DFT results

crystal, space group, method, result
FeNbO2F4, P21, r2SCAN+U+rVV10, mass per unit volume 4.03 g/cc; energy above the convex hull of competing phases 17 meV per atom
Mn2FeCo2, R-3m, r2SCAN, bulk elastic modulus 139 GPa